## Ba3SiO5 in I4/mcm
HSE06, with r2SCAN's spin-orbit correction results
theoretical photodiode band gap: 4.99 eV

## Y3GaO6 in #36
HSE06, with r2SCAN's spin-orbit correction results
theoretical photodiode band gap: 5.48 eV

## BaSrMgO3 in #15, wavelength: 213, thickness: 1200, diameter: 40, bias: 3, gap: HSE06, bands: semilocal
HSE06, with r2SCAN's spin-orbit correction results
theoretical photodiode band gap: 5.06 eV

## NaSbP2Se6 in P21
HSE06, with r2SCAN's spin-orbit correction results
theoretical photodiode band gap: 2.21 eV

## Bi2SiO5 (bismuth metasilicate) in #36
HSE06, with r2SCAN's spin-orbit correction results
theoretical photodiode band gap: 3.68 eV

## GeO2 (germanium dioxide) in #43
HSE06, with r2SCAN's spin-orbit correction results
theoretical photodiode band gap: 5.46 eV

## B6O in R-3m
HSE06, without spin-orbit coupling results
theoretical photodiode band gap: 2.81 eV

## La2S3 in Pnma
HSE06, with r2SCAN's spin-orbit correction results
theoretical photodiode band gap: 1.57 eV

## Ag2In2TeS3 in #5
HSE06, with r2SCAN's spin-orbit correction results
theoretical photodiode band gap: 1.29 eV

## ZrSeS in #156
HSE06, with r2SCAN's spin-orbit correction results
theoretical photodiode band gap: 1.20 eV

## DySiO in #166
HSE06, without spin-orbit coupling results
remark: 4f levels left out
theoretical photodiode band gap: 1.16 eV

## RuPSe in P21/c, wavelength: 850, thickness: 800, diameter: 10, bias: 2.8, gap: HSE06, bands: hse06, shift: -0.29
HSE06, with r2SCAN's spin-orbit correction and a shift set by hand results
remark: with an input set by hand
theoretical photodiode band gap: 0.53 eV

## Ba5NbN5 in #57
HSE06, with r2SCAN's spin-orbit correction results
theoretical photodiode band gap: 1.91 eV

## yellow-phase rubidium lead iodide
HSE06, with r2SCAN's spin-orbit correction results
theoretical photodiode band gap: 2.42 eV

## ZrSn2Se4 in #55
HSE06, with r2SCAN's spin-orbit correction results
theoretical photodiode band gap: 0.99 eV

## YAlN2 in #33
HSE06, with r2SCAN's spin-orbit correction results
theoretical photodiode band gap: 3.53 eV